DFT results

When a sheet of ZrHfSe$_4$ (+1.2% uniaxial strain in its plane, at right angles to a shortest lattice vector) is calculated with GGA-PBE, the orientationally averaged effective hole mass (harmonic average) is 0.170 mₑ.
We ran GGA-PBE on Al$_4$Nb$_3$Ta$_3$ (Amm2, #38) and found that its V/N is 17.1 Å3/atom.
We ran PBE0 on Zn$_3$CdTe$_4$ (P3m1, #156) (+1.5% uniaxial strain along [0001]) and found that its theoretical band gap is 2.24 eV.
We ran GGA-PBE on TiHf$_3$N$_2$ (Amm2, #38) (+1.2% uniaxial strain along [001]) and found that its D(E) averaged from about 0.2 eV below to about 0.2 eV above E$_F$ is 0.440 states/eV per atom, its E$_{strain}$ is 1.954 meV atom⁻¹ and its σ$_{uniaxial}$ (tensile > 0) is 3.452 GPa.